First-principles data

vdW-DF-C09 predicts that ordered Zr0.25Ti0.75Si2 (Amm2) has a DOS within ~0.4 eV of E_F of 0.291 states/eV per atom.

GGA-PBE predicts that an Au(Ru) center in NiCoRu (P3m1) (Au doping level: 25%) has a DOS within ~0.4 eV of E_F of 1.393 states/eV per atom, a spin polarisation near the Fermi level of -35.74 %, a net spin magnetic moment per cell of 10.16 μB and a maximum spin magnetic moment on a single atom of 1.763 μB.

PBE+D3(BJ) predicts that an ultrathin sheet of MoSSe (Cm) (3-layer slab) has a calculated E_g (direct) of 1.334 eV.

r²SCAN predicts that an antifluorite Li2Se(111) slab (17.4-Å-thick slab) has an average nearest-neighbour interatomic distance of 2.572 Å, a vertical distance between the film's topmost and bottommost nuclei of 15.20 Å and a smallest interatomic separation of 2.531 Å.

GGA-PBEsol gives AlMnCrSb (P21) a DOS within ~0.2 eV of E_F of 0.766 states/eV per atom, a spin polarisation near the Fermi level of 5.20 % and a maximum spin magnetic moment on a single atom of 2.084 μB.

GGA-PBEsol gives a (110)-cut slab of AlCr2 (approximately 8 Å thick, with Tl on the outermost Al sites) an average nearest-neighbour interatomic distance of 2.338 Å, a vertical height h between the lowest and highest atoms of 7.665 Å and a nearest-neighbour distance from a substitution site to the rest of the slab of 2.749 Å.

GGA-PBE gives a neutral Al-on-P antisite (next to 1 Al and 3 In) in In2GaAlP4 (P3m1) (32-atom cell, from the pure elements) (remark: doubtful: it includes the strain energy of another functional's geometry) an energy of formation of 2.86 eV.

GGA-PBE predicts that the (010) surface of InGaPAs (Cm) (8.1 Å film) has an electron affinity of 3.84 eV.